{"compound": "amorphous In-Ga-Zn oxide (In:Ga:Zn = 5:1:3)", "system": "Zn atom (bonded to 4 O; 3.48 Å from the defect) at interstitial H (charge -1; as a hydroxyl; nearest metals Zn at 2.6 Å, Zn at 2.6 Å, In at 2.6 Å, In at 2.6 Å and Ga at 2.7 Å)", "method": "LAK on r2SCAN geometries", "remark": "such values missed their lab check; a learned potential made the glass; metals trap two of the electrons, and in HSE06 such forms are almost never as stable as charge +1; includes a lasting rearrangement of the glass", "⁶⁷Zn NMR quadrupolar coupling parameter C_Q [MHz]": -9.0}
{"compound": "solution-phase Si-Si bond oxidation of SiF3-SiH3 (Si cluster model, oxidizer: H2SO5, solvent: water)", "system": "3 further explicit waters, etchant at 1 mol/L, its parts already together, multistep oxidation", "method": "ωB97M-V/SMD//B3LYP-D4", "remark": "this method missed its lab check", "Gibbs energy change ΔG for forming the prereaction complex from the separated reactants at 25 °C [kJ/mol]": 27.2, "Gibbs energy of the addition intermediate at 25 °C measured from the isolated reactants [kJ/mol]": 61.2, "second transition-state free energy at 25 °C for silicon–oxygen bond formation with hydrogen transfer and cleavage of the Si–Si and O–O bonds, referenced to infinitely separated reactants [kJ/mol]": 73.1, "free energy of the product complex with respect to the isolated reactants at 25 °C [kJ/mol]": -516.4}
{"compound": "surface reaction HCOOH* → COOH* + H* over Rh(111) in the presence of 1.9 adsorbed acac groups per nm²", "system": "1.57 nm² cell, acac: acetylacetonate", "method": "harmonic transition-state theory on optB88-vdW//rev-vdW-DF2", "remark": "the same calculation in rev-vdW-DF2 missed its lab check on clean surfaces' barriers", "log₁₀ of the forward rate constant kf (s⁻¹) at 200 °C": 8.5, "log₁₀ of the forward rate constant kf (s⁻¹) at 300 °C": 9.2, "log₁₀ of the forward rate constant kf (s⁻¹) at 400 °C": 9.7, "log10 of the reverse rate coefficient in s⁻¹ per surface site at 300 °C, for unit coverages of the reacting species": 2.9}
{"compound": "a regular Ge-O bond near the interface of GeO2 on Ge(001)", "system": "1.4 Å into the amorphous GeO2 from interface 1, total charge 0, reaction: Ge-O + HF → Ge-F + H-O", "method": "HSE06", "remark": "one path at one site in one model; may include a change elsewhere in the stack; r2SCAN's zero-point terms may not suit the hybrids; not checked against measurements", "apparent activation energy relative to the separated neutral site and gas-phase HF [eV]": 0.51}